DFT results

clean tungsten (110) surface, reaction Hf(MeCp)2Me2 → C14H19Hf* + H* (by C-H scission; Hf(MeCp)2Me2 = dimethylbis(methylcyclopentadienyl)hafnium) at a full inhibitor layer of bis(dimethylamino)dimethylsilane (bound by SiMe2(NMe2)2 → SiC4H12N* + C2H6N*; 1.3 per nm²), A = 1.48 nm² per cell by rev-vdW-DF2//r2SCAN+rVV10 (remark: not checked against measurements; the inhibitors move aside, over an unknown barrier) → saddle-point energy relative to the isolated reactants 1.09 eV, activation barrier from the adsorbed state 1.67 eV, shift of the transition-state energy by the inhibitor, inhibited less uninhibited surface, each at its best site 3.16 eV, final-state energy with products adsorbed, relative to reactants at infinite separation 0.35 eV
Cl-terminated α-cristobalite SiO2(101) (4.9 Cl/nm²), reaction Cl* + HfCp(NMe2)3 → NMe2* + Hf(C5H5)Cl(NMe2)2 (HfCp(NMe2)3 = (cyclopentadienyl)tris(dimethylamido)hafnium), A = 1.63 nm² per cell by rev-vdW-DF2//r2SCAN+rVV10 (remark: not checked against measurements) → final-state energy with products adsorbed, relative to reactants at infinite separation -1.39 eV, reaction energy including product desorption, relative to the separated reactants -1.01 eV, energy cost of desorbing the volatile by-product 0.38 eV
amorphous HfO2 with 6.7 OH per nm², reaction O-H* + Hf(NMe2)4 → O-Hf(NMe2)3* + HNMe2 (Hf(NMe2)4 = tetrakis(dimethylamido)hafnium) at a full inhibitor layer of benzoic acid (bound by PhCOOH + OH* → C7H5O2* + H2O; 5.0 per nm²), less one molecule per cell,, 1.19 nm² cell, gas at 10 Pa by transition-state theory on rev-vdW-DF2//r2SCAN+rVV10 (remark: not checked against measurements; a higher saddle may lie on the way; a surface atom is drawn up, over an unknown barrier; an unconfirmed saddle; one patch of a glass that a learned potential made; the inhibitors move aside, over an unknown barrier; with estimated vibrations) → lg(k/s⁻¹) for the reaction starting from the adsorbed state, 250 °C -17.7
clean TiN(100) surface, reaction Y(MeCp)3 → C18H20Y* + H* (by C-H scission, on the surface's metal atoms; Y(MeCp)3 = tris(methylcyclopentadienyl)yttrium) at a full inhibitor layer of aniline (bound by aniline → C6H6N* + ½ H2; 4.5 per nm²), less one molecule per cell,, 1.78 nm² slab cell, gas phase at 10 Pa by transition-state theory on r2SCAN+rVV10 (remark: not checked against measurements; a higher saddle may lie on the way; assumes that the H is carried off; no saddle was found; other bonds change too; the products lie above the transition state; with estimated vibrations) → log10 of net reaction events per site per second at 150 °C, disregarding competing reactions -9.9, log10 of net reaction events per site per second at 250 °C, disregarding competing reactions -8.3, log10 of net reaction events per site per second at 350 °C, disregarding competing reactions -7.1
clean ruthenium (0001) surface, H2O adsorbed on a full inhibitor layer of octylphosphonic acid (bound by OctPO3H2 → PC8H18O3* + ½ H2; 5.7 per nm²), A = 1.57 nm² per cell by r2SCAN+rVV10 (remark: includes a rearrangement of the surface) → shortest oxygen–ruthenium distance, from the molecule to the surface 2.17 angstrom, shortest hydrogen–oxygen distance, from the molecule to the surface 1.68 angstrom, relative lengthening of the molecule's most elongated O-H bond upon adsorption 3 %, sum of the Bader net atomic charges over the adsorbed molecule 0.07 e